Simulation summary

compound; case; theory; remark; segregation energy from the film's middle (negative if favorable) [eV per Sr]
unsupported (-111) nanosheet comprising 6 cationic layers of m-ZrO2 (P21/c); adsorbate-free, 1 Sr substituted for Zr and 1 O removed per 44 Å² cell, Sr one cation layer below the outermost; r²SCAN on r²SCAN+rVV10 geometries; "the same calculation in r2SCAN+rVV10 missed its lab check; includes a move of the O vacancy to the surface"; -0.726